At the r2SCAN+rVV10 level, Cu4 cluster on Ru(0001) (non-reacted adsorption configuration) (remark: this method missed its lab check; the program warned about an electronic state) shows an energy of the heaped or upright form less the flat-lying form of 1.08 eV. At the r2SCAN+rVV10 level, the reaction Si-N + HCl → Si-Cl + H-N of one molecule with one Si-N bond in amorphous SiOCN with 11% H (modelled as Si40O40N18C10H14) (at one 1.75 Å bond picked for a low product, with the attacked Si bonded to 2 O and 2 N, and the leaving N to 3 Si at angles of 125° and 126° to the bond) (remark: barely checked against measurements; the glass is a bond-switching model; probably about 0.2 eV too low, to judge by coupled cluster on molecules; the highest of 2 saddles) shows a ΔE‡ (relative to the separated gas molecule and glass) of 0.38 eV and an ETS − E(lowest state of the molecule beside the bond) of 0.90 eV. According to r2SCAN-D4//rev-vdW-DF2, the sublimation Al3(NMe2)3H6(s) → Al3(NMe2)3H6(g) (molecular solid, space group: P21/c, formula units per primitive cell: 4) (remark: the same calculation in rev-vdW-DF2 missed its lab check on differences between like compounds) has a static energy of sublimation ΔE_sub, phonons and molecular vibrations excluded of 92.7 kJ mol⁻¹, a solid-to-gas enthalpy change at 298 K of 89.0 kJ mol⁻¹ and a change in D4 dispersion energy on sublimation (static, gas minus crystal) of 50.8 kJ mol⁻¹. According to DFT-r2SCAN, H_i in a-In-Zn-O (In:Zn = 1:2) (defect charge -1, H bridging Zn and In at 1.82 and 1.96 Å respectively, H to nearest O 2.61 Å) (remark: a learned potential made the glass; this method's wavenumbers just missed their lab check) has a maximum harmonic vibrational wavenumber of H of 1248 cm⁻¹ and a Bader charge of the hydrogen atom of -0.47 e. At the transition-state theory on optB88-vdW//r2SCAN+rVV10 level, H2 adsorbed on a full inhibitor layer of ethanol (bound by EtOH + OH* → C2H5O* + H2O; 5.9 per nm²) on amorphous HfO2 surface bearing 6.7 OH groups per nm² (1.19 nm² supercell, gas pressure 10 Pa) (remark: r2SCAN+rVV10 missed its lab check on layers' densities and losses; one patch of a glass that a learned potential made; the reference surface relaxed to a lower form) shows a log10(θ) at adsorption-desorption equilibrium for the intact molecule, 250 °C, reactions ignored of -8.5. At the HSE06-D3(BJ)//r2SCAN+rVV10 with a CCSD(T) cluster correction level, the etch step (*Ge)2SiCl2 + Cl(g) → (*Ge)SiCl3 + *Ge• (Cl• breaking the Si-Ge back bond, from the Si side; once the site has reacted with 1 Cl2; Ge in place of two of the site's Si neighbours) on dimer-reconstructed Si(100)-(2×1) surface with each dimer atom capped by one Cl (1.18 nm² slab cell) (remark: this method missed its lab check on barriers; includes the strain of a crowded layer; semilocal DFT tends to lower or remove radicals' barriers; the path was followed in a higher electronic state; the saddle may be that of another motion; without the halogen atom's spin-orbit coupling) shows a transition state energy with respect to the separated reactants of -0.15 eV. According to r2SCAN+rVV10, an O atom (bonded to C, and to 2 Mo of the surface) of intact adsorbed acetic acid on Mo(110) with half a monolayer of O adsorbed at three-fold hollows in a (2×1) pattern (at a coverage of 0.89/nm²) has a d(O–C) of 1.26 Å, a closest O–Mo contact distance to the surface of 2.18 Å, a longest O–Mo bond length to the surface of 2.31 Å and a vertical distance above the highest heavy atom of the adsorbate-free surface of 0.7 Å. According to transition-state theory on rev-vdW-DF2//r2SCAN+rVV10, pentakis(dimethylamido)tantalum adsorbed on a full inhibitor layer of bis(dimethylamino)dimethylsilane (bound by SiMe2(NMe2)2 + H* → SiC4H12N* + C2H7N; 2.1 per nm²), less one molecule per cell, on amorphous SiO2 with 4.1 OH per nm² (1.45 nm² cell, gas at 10 Pa) (remark: not checked against measurements; one patch of a glass that a learned potential made; the reference layer relaxed to a lower form; the slab has a lower form; with estimated vibrations) has a log10(θ) at adsorption-desorption equilibrium for the intact molecule, 250 °C, reactions ignored of -9.1. According to transition-state theory on rev-vdW-DF2//r2SCAN+rVV10, the etch step CH3Cl(g) → CH3 (on 1 O) + Cl (on 1 Al) (CH3Cl breaking its C-Cl bond) on bare (0001) surface of α-Al2O3 (1.37 nm² slab cell) (remark: not checked against measurements) has a base-10 logarithm of the forward rate per unoccupied site in s⁻¹, from the gas at 1 Torr, 250 °C of -1.7, a base-10 logarithm of the forward rate per unoccupied site in s⁻¹, from the gas at 1 Torr, 600 °C of -0.4, a log10 of the surface reaction rate constant in s⁻¹ at 25 °C, from the adsorbed state of -6.2, a log10 of the surface reaction rate constant in s⁻¹ at 250 °C, from the adsorbed state of 1.5 and a log10 of the surface reaction rate constant in s⁻¹ at 600 °C, from the adsorbed state of 5.7. According to ωB97M-V//r2SCAN+rVV10 with a CCSD(T) cluster correction, the reaction SiH3(g) + H* → SiH4(g) (abstraction by a radical) at a surface Si atom on 4H-SiC (11-20) surface with all dangling bonds capped by H (in-plane supercell area 1.07 nm²) (remark: r2SCAN+rVV10 missed its lab check on barriers; a barrierless path may exist) has a ΔE‡ (from the adsorbed state) of 0.40 eV, an ETS relative to separated reactants of 0.21 eV, a ΔE‡_rev (adsorbed products) of 0.47 eV and an overall energy barrier including desorption (largest rise from any state to a later one) of 0.40 eV. At the transition-state theory on r2SCAN+rVV10 level, the reaction NH2* + CF3C2H4SH → C3H4F3S* + NH3 on non-crystalline Si3N4 with 4.3 surface NH2 and 4.3 surface NH per square nanometer (1.16 nm² supercell, gas pressure 10 Pa) (remark: this method missed its lab check on sticking probabilities; its edge-sharing tetrahedra may be unusually reactive; one patch of a glass that a learned potential made; the slab has a lower form) shows an Arrhenius activation energy for reaction from the adsorbed state (250 °C) of 1.00 eV, a log10 of the attempt frequency for reaction from the adsorbed state in s⁻¹ at 250 °C of 11.7, a common logarithm of the forward reaction rate coefficient (per second, from the adsorbed state) at 250 °C of 2.0, a log10 of the back-reaction rate constant in s⁻¹ at 250 °C of 1.1 and a log10 of the reaction probability per impingement at T = 250 °C of -8.9. According to DFT-r2SCAN, an O atom (bonded to 1 In, 1 Ga and 1 Zn; to 1 In, 1 Ga and 2 Zn without the defect; 2.66 Å from the defect) at an O vacancy holding one H (charge +1; as H on metal; the missing O was bonded to 1 In, 1 Ga and 1 Zn; nearest metals Ga at 1.7 Å, Zn at 2.1 Å, In at 2.3 Å, Zn at 2.8 Å and Zn at 3.0 Å) in InGaZnO4 (amorphous) (remark: such values missed their lab check; a learned potential made the glass; the sign means little, as η is near 1) has a ¹⁷O quadrupole coupling constant (C_Q) of 2.61 MHz and an EFG asymmetry parameter η of 0.92. According to DD-PBE0 on HSE06 geometries, the C_i–C_i complex in cubic diamond (C) (charge -1, spin 1/2, about C1 symmetry, nucleus: C with 4 C at 1.50 to 1.55 Å, 2.54 Å from the atom with the most spin) has a ¹³C Fermi contact term a of 29.1 MHz, a ¹³C anisotropic hyperfine parameter b (A∥ = a + 2b) of 2.56 MHz and a spin density integrated over the atom's Voronoi cell of 0.023 electrons. At the DFT-r2SCAN level, a F_i center in ZnO (q = -1) shows a smallest eigenvalue of the on-site force-constant matrix of F of 8.3 eV/Å², an on-site force constant of F along the intermediate principal axis of 11.9 eV/Å² and a maximum principal value of the onsite force-constant tensor Φii of the fluorine atom of 11.9 eV/Å². At the a mean-field microkinetic model on r2SCAN+rVV10//rev-vdW-DF2 (worse than guessing on published processes) level, thermal ALD of rhodium on Rh(211) with Rh(CH2CHCH2)3 as the precursor, followed by O2 and then H2 (doses: 10 Pa for 2 s then 100 Pa for 10 s then 100 Pa for 10 s, with 5 s purges) (remark: this model missed its lab check; every site acts as a step edge in the model; the precursor already loosens a ligand as it lands; the model has no sink for the precursor's carbon, so any that stays limits growth; no sign that the precursor is stable; saturation is unsure, as dense layers rebuild the surface; the slab's lower magnetic state isn't used) shows an upper edge of the ALD window within the scanned range of 50 to 400 °C of 400 °C. At the PBE0-D3(BJ) on r2SCAN+rVV10 geometries level, the reaction B-O + NH3 → B-NH2 + H-O of one molecule with one B-O bond in borosilicate glass (Si30B8O72 model, Si:B = 15:4) (for one 1.37 Å B–O bond chosen for a low-energy transition state, attacked B bonded to 3 O, leaving O bonded to 1 B and 1 Si with a bond angle of 124°) (remark: the glass is a bond-switching model) shows a calculated Eg (Γ point, unreacted cell without the molecule) of 8.24 eV, a calculated Γ-point electronic gap of the cell in the initial state (molecule in place, not yet reacted) of 7.73 eV, a calculated Eg (Γ point, TS) of 7.39 eV and a calculated Γ-point electronic gap of the cell in the reaction's final state of 7.59 eV.